First-principles data

reaction H2O2* → 2 OH* on Rh(111) precovered with 2.5 Me-amd per nm², 1.57 nm² cell, Me-amd: N,N'-dimethylacetamidinate by r2SCAN+rVV10//rev-vdW-DF2 (remark: the same calculation in rev-vdW-DF2 missed its lab check on clean surfaces' barriers; any barrier to entering the layer is left out; the slab's lower magnetic state isn't used) -> transition-state energy relative to the gas-phase reactant -0.91 eV
the reaction Mo((CH3)3CN)2(N(CH3)2)2* → Mo((CH3)3CN)2(N(CH3)2)* + N(CH3)2* on Mo(110) precovered with 4.6 CO per nm², 1.75 nm² cell by optB88-vdW//rev-vdW-DF2 (remark: the same calculation in rev-vdW-DF2 missed its lab check on clean surfaces' barriers; any barrier to entering the layer is left out) -> transition-state energy relative to the gas-phase reactant -4.35 eV
dissociation of adsorbed NH$_3$ into adsorbed NH$_2$ and H on Ru(10$\bar{1}$5) with 1.8 preadsorbed Cp ligands per nm², surface cell area 1.69 nm² by r2SCAN+rVV10//rev-vdW-DF2 (remark: the same calculation in rev-vdW-DF2 missed its lab check on clean surfaces' barriers; any barrier to entering the layer is left out) -> transition-state energy relative to the gas-phase reactant -0.29 eV
the reaction Zn(C2H5)2* → Zn(C2H5)* + C2H5* on Ir(111) precovered with 4.8 C2H5 per nm², 1.03 nm² cell by RPBE//rev-vdW-DF2 -> transition-state energy relative to the gas-phase reactant 1.40 eV, transition-state destabilisation relative to the clean surface, both energies referenced to the gas (positive = less stable) 1.42 eV
reaction TiCpCl3* → TiCl3* + (Cp)* on Al-terminated Al3Ti(110) precovered with 7.1 CH3 per nm², surface cell area 1.4 nm² by rev-vdW-DF2 (remark: this method missed its lab check on clean surfaces' barriers; the layer has a lower arrangement that the search missed; the program warned about an electronic state; the layer rearranges into a lower form than its reference; the search may have missed a lower arrangement of the layer; the layer is metastable; only an estimate, as no saddle converged) -> transition-state energy relative to the gas-phase reactant 3.12 eV
reaction Cu(P(CH3)3)(Cp)* → Cu(P(CH3)3)* + (Cp)* on Al-terminated θ-CuAl2(001) precovered with 6.6 CH3 per nm², surface cell area 1.83 nm² by rev-vdW-DF2 (remark: this method missed its lab check on clean surfaces' barriers; the saddle has no imaginary mode on a rigid slab; the surface itself rearranges; the layer rearranges into a higher form than its reference, and a lower one may exist) -> transition-state energy relative to the gas-phase reactant -0.11 eV